DFT results

C5Mo2TaW2 (space group P3m1, No. 156)
functional: WC
remark: doubtful: it includes the strain energy of another functional's geometry
ΔEf: -0.3 eV atom⁻¹

Cd2Pb4Se3Te3 (space group Cm, No. 8)
functional: GGA-PBEsol
lowest optical phonon frequency at Γ (imaginary shown as negative): 29.88 cm⁻¹

KAgC2 (space group P4/mmm)
functional: r²SCAN
calculated band gap: 2.5 eV

Au2Ga (space group P63/mmc)
functional: PET-OMat-S (machine-learned potential)
remark: without LO-TO splitting
highest-frequency Γ mode without LO–TO splitting: 148 cm⁻¹

Li2MgSnTe4 (space group I-4, No. 82), at p = 1 GPa
functional: GGA-PBEsol
calculated smallest direct gap: 1.368 eV

Cs3RbTeHI (space group I4mm)
functional: GGA-PBEsol
ΔEf: -1.0 eV atom⁻¹

AgAl2AuO4 (space group P-6m2, No. 187), (1,1) superlattice
functional: r²SCAN
directionally averaged hole effective mass (harmonic mean): 0.482 mₑ
highest zone-center phonon frequency of the computed cell: 801.1 cm⁻¹

FeIr2Ta (space group I-4m2, No. 119)
functional: MS-B86bl
remark: not the ground state
DOS near EF (about ±0.2 eV): 0.845 states/eV per atom
avg. Fermi velocity vF: 2.733 10⁵ m/s
spin polarization near EF: 25.38 %
maximum spin magnetic moment on a single atom: 2.369 μ_B